Q: What does DFT (r2SCAN) give for Pt2Fe in I4/mmm?
A: The spectral reflectance R(λ) at 450 nm is 61 %, the spectral reflectance R(λ) at 550 nm is 67 %, the spectral reflectance R(λ) at 633 nm is 70 % and the spectral reflectance R(λ) at 650 nm is 71 %.

Task: estimate the DFT (r2SCAN) result for Nb2Se2S in P21/m.
Answer: spectral reflectance R(λ) at 450 nm 37 %, spectral reflectance R(λ) at 550 nm 37 %, spectral reflectance R(λ) at 633 nm 38 % and spectral reflectance R(λ) at 650 nm 38 %

Task: estimate the DFT (r2SCAN) result for Sn2AsS in R-3m.
Answer: spectral reflectance R(λ) at 450 nm 65 %, spectral reflectance R(λ) at 550 nm 68 %, spectral reflectance R(λ) at 633 nm 66 % and spectral reflectance R(λ) at 650 nm 64 %

Q: What does DFT (r2SCAN) give for SnAl3Pt4Ca2 in P-4m2?
A: The spectral reflectance R(λ) at 450 nm is 60 %, the spectral reflectance R(λ) at 550 nm is 58 %, the spectral reflectance R(λ) at 633 nm is 65 % and the spectral reflectance R(λ) at 650 nm is 65 %.

Q: What does DFT (r2SCAN) give for MnFe2Sb in Fm-3m?
A: The spectral reflectance R(λ) at 450 nm is 50 %, the spectral reflectance R(λ) at 550 nm is 52 %, the spectral reflectance R(λ) at 633 nm is 51 % and the spectral reflectance R(λ) at 650 nm is 51 %.

Task: estimate the DFT (r2SCAN) result for SrSnGe in P3m1.
Answer: spectral reflectance R(λ) at 450 nm 50 %, spectral reflectance R(λ) at 550 nm 50 %, spectral reflectance R(λ) at 633 nm 49 % and spectral reflectance R(λ) at 650 nm 48 %

Q: What does DFT (r2SCAN) give for ScWB4 in Immm?
A: The spectral reflectance R(λ) at 450 nm is 51 %, the spectral reflectance R(λ) at 550 nm is 55 %, the spectral reflectance R(λ) at 633 nm is 49 % and the spectral reflectance R(λ) at 650 nm is 48 %.

Task: estimate the DFT (r2SCAN) result for Sn2Sc2Y2O in I4/mmm.
Answer: spectral reflectance R(λ) at 450 nm 37 %, spectral reflectance R(λ) at 550 nm 48 %, spectral reflectance R(λ) at 633 nm 46 % and spectral reflectance R(λ) at 650 nm 45 %

Task: estimate the DFT (r2SCAN) result for ordered Hf0.75Zr0.25Pt in Pm.
Answer: spectral reflectance R(λ) at 450 nm 46 %, spectral reflectance R(λ) at 550 nm 50 %, spectral reflectance R(λ) at 633 nm 49 % and spectral reflectance R(λ) at 650 nm 49 %

Task: estimate the DFT (r2SCAN) result for ZnPt6Rh2 in P42/mnm.
Answer: spectral reflectance R(λ) at 450 nm 68 %, spectral reflectance R(λ) at 550 nm 73 %, spectral reflectance R(λ) at 633 nm 74 % and spectral reflectance R(λ) at 650 nm 74 %

Q: What does DFT (r2SCAN) give for Ta2Nb5 in R-3m?
A: The spectral reflectance R(λ) at 450 nm is 53 %, the spectral reflectance R(λ) at 550 nm is 49 %, the spectral reflectance R(λ) at 633 nm is 50 % and the spectral reflectance R(λ) at 650 nm is 52 %.

Q: What does DFT (r2SCAN) give for Ti4ZrN in C2/c?
A: The spectral reflectance R(λ) at 450 nm is 54 %, the spectral reflectance R(λ) at 550 nm is 56 %, the spectral reflectance R(λ) at 633 nm is 57 % and the spectral reflectance R(λ) at 650 nm is 57 %.

Q: What does DFT (r2SCAN) give for Zn4Rh4Y3 in Immm?
A: The spectral reflectance R(λ) at 450 nm is 62 %, the spectral reflectance R(λ) at 550 nm is 64 %, the spectral reflectance R(λ) at 633 nm is 63 % and the spectral reflectance R(λ) at 650 nm is 63 %.

Q: What does DFT (r2SCAN) give for GaRuNiNb in I-4m2?
A: The spectral reflectance R(λ) at 450 nm is 53 %, the spectral reflectance R(λ) at 550 nm is 60 %, the spectral reflectance R(λ) at 633 nm is 59 % and the spectral reflectance R(λ) at 650 nm is 59 %.

Task: estimate the DFT (r2SCAN) result for AuPdSr2 in P21/m.
Answer: spectral reflectance R(λ) at 450 nm 44 %, spectral reflectance R(λ) at 550 nm 48 %, spectral reflectance R(λ) at 633 nm 53 % and spectral reflectance R(λ) at 650 nm 53 %

Q: What does r²SCAN+rVV10 give for InSnSb2 in R-3m?
A: The spectral reflectance R(λ) at 450 nm is 80 %, the spectral reflectance R(λ) at 550 nm is 80 %, the spectral reflectance R(λ) at 633 nm is 79 % and the spectral reflectance R(λ) at 650 nm is 80 %.